| Crystal | Symmetry | Case | Method | Remark | Result |
|---|---|---|---|---|---|
| Mg2HfIn | P4/mmm | - | r²SCAN | - | cell length a 4.326 Å; unit cell dimension c 4.492 Å |
| Mg3Cd3S4Te2 | Cm | neutral Te vacancy (next to 3 Cd and 1 Mg), 36-atom cell, from the pure elements | PET-OMat-S (machine-learned potential) | - | E$_f$ 1.6 eV |
| Ti4SnC2Se | P-6m2 | neutral Ti-on-Sn antisite, 32-atom cell, from the pure elements | GGA-PBEsol | - | E$_f$ 1.6 eV |
| pyrite-type GeN$_2$ | - | Br$_\text{Ge}$ center, 1 in 8 | r²SCAN | - | cell length a 4.768 Å; average of the 6 shortest interatomic distances from the doping site 2.224 Å; change in cell volume per atom 5.518 % |
| 6H-ZnS | - | Re$_\text{Zn}$ center (site 1 of 3), 1 in 18 | rSCAN | - | total magnetic moment per cell 1 μB; maximum site-projected spin moment 0.567 μB |
| SnZn$_3$Sr$_2$Ge$_4$ | P$\bar{4}$m2 | Ge$_\text{Zn}$[0] center (5-fold site), 30-atom cell | r2SCAN+rVV10+SOC | - | DOS near E$_F$ (about ±0.4 eV) 0.234 states/eV per atom |
| TiHfSe$_3$Te | P3m1 | Bi$_\text{Te}$ center, 1 in 4 | r2SCAN+D3(BJ) | - | DOS near E$_F$ (about ±0.4 eV) 0.386 states/eV per atom |
| V2GaC | P63/mmc | As substituting for Ga, 1 in 8 | SCAN+rVV10 | doubtful: it includes the strain energy of another functional's geometry | substitution energy E$_{sub}$ 0.2 eV |